Calculated properties

According to r2SCAN, Tl2BaIrO6 (space group Pmn21) has an electron occupation of the 6s subshell per thallium atom of 1.1, an occupied Tl 6s band centre relative to EF of -5.46 eV, an electron occupation of the 6p subshell per thallium atom of 0.7, an occupied Tl 6p band centre relative to EF of -3.97 eV, an electron occupation of the 5p subshell per barium atom of 5.8 and an occupied Ba 5p band centre relative to EF of -12.15 eV. According to r2SCAN, MgFe2RuC (space group P4/mmm, tetragonal) has a formation enthalpy of 0.07 eV/atom. At the r2SCAN level, SrIr2P2 (space group C2/c, monoclinic) shows a C11 of 195 GPa, a C12 of 136 GPa, a C13 of 94.6 GPa, a C22 of 165 GPa, a C23 of 141 GPa and a C33 of 227 GPa. According to r2SCAN, SrMgCo2Ge2 (space group P-3m1) has an absolute value of the nuclear quadrupole coupling constant of magnesium of 7.90 MHz, a max. NQR freq. (Mg) of 2.35 MHz, a Co-site Vzz of 3.05 ×10²¹ V/m², an EFG asymmetry parameter η at the Co site of 0.45, an absolute value of the nuclear quadrupole coupling constant of cobalt of 31.0 MHz and a max. NQR freq. (Co) of 6.51 MHz. At the r2SCAN level, CaRh2Ga2B (space group P4/mmm, tetragonal) shows a product of resistivity and electron mean free path along the least favourable axis of 27.6 ×10⁻¹⁶ Ω m². According to r2SCAN, TaVB3 (space group Cmcm, orthorhombic) has a 450 nm reflectance of 51 %, a 550 nm reflectance of 57 %, a 633 nm reflectance of 58 % and a 650 nm reflectance of 59 %. At the r2SCAN level, ScZr2Sn (space group P4/mmm, tetragonal) shows an absolute value of the nuclear quadrupole coupling constant of zirconium of 19.7 MHz, a max. NQR freq. (Zr) of 5.64 MHz, a Sn-site Vzz of -1.25 ×10²¹ V/m² and an EFG asymmetry parameter η at the Sn site of 0.00. According to HSE06, CrFe3 (space group Cmmm, orthorhombic) has a computed band gap of 0.00 eV. At the r2SCAN level, TaWCo6 (space group P-6m2, hexagonal) shows a density of states at the Fermi level with spin-orbit coupling of 0.54 per eV per atom and a binding energy per atom relative to free atoms (SOC included) of 5.36 eV/atom. According to r2SCAN, RhTi6S12 (space group C2/m, monoclinic) has a mean imaginary dielectric constant ε₂ due to interband transitions at wavelengths of 800 to 2500 nm of 15. At the r2SCAN level, CrMnCuAu (space group I-4m2, tetragonal) shows a mean imaginary dielectric constant ε₂ due to interband transitions at wavelengths of 800 to 2500 nm of 16. According to r2SCAN+U+rVV10, CsCuMn2I8 (space group P-3, trigonal) has a density of electronic states at εF of 0.36 per eV per atom.